DFT results

| Crystal | Symmetry | Method | Result |
|---|---|---|---|
| rhombohedral AuCuCl6 | R-3 | DFT (PBEsol) | lowest Γ-point phonon frequency excluding acoustic modes (imaginary reported as negative) 66.97 cm⁻¹ |
| tetragonal SrCdWMoO8 | I-4 | DFT (PBEsol) | lowest Γ-point phonon frequency excluding acoustic modes (imaginary reported as negative) 78.40 cm⁻¹; average high-frequency dielectric constant 4.288; directionally averaged long-wavelength refractive index 2.071; extraordinary minus ordinary refractive index -0.003 |